{"compound": "C2H8FNOGe", "space_group": "P-1", "system": "at 4.5 GPa", "method": "rVV10", "volume [Å³/atom]": 7.7}
{"compound": "ordered Sc₀.₇₅In₀.₂₅N", "space_group": "Pm-3m", "method": "LDA", "computed smallest direct gap [eV]": 0.622}
{"compound": "ZrCoGe2", "space_group": "P4/nmm", "method": "vdW-DF2", "formation energy [eV/atom]": -0.34}
{"compound": "MnFeCoNi", "space_group": "I-4m2", "system": "at 6 GPa", "method": "LDA", "density of states within about 0.2 eV of the Fermi level [states/eV per atom]": 1.339, "mean Fermi velocity [10⁵ m/s]": 2.338, "spin polarisation near the Fermi level [%]": 13.39, "largest spin moment on one atom [μB]": 1.555, "magnetocrystalline anisotropy (positive for an easy axis) [meV/atom]": 0.025, "magnetocrystalline anisotropy per volume (positive for an easy axis) [MJ/m³]": 0.412}